Crystal  Space group  Functional  Remark  Energy of mixing from MgMn5Se6 and MgZn5Se6 in the P-62m structure [meV/atom]
MgMn₄Se₆Zn  No. 38  SevenNet-0 (machine-learned potential)  doubtful: the cell and its end members may not have kept one structure  -10.79
MgMnSe₆Zn₄  No. 174  PBEsol  doubtful: the cell and its end members may not have kept one structure  -2.780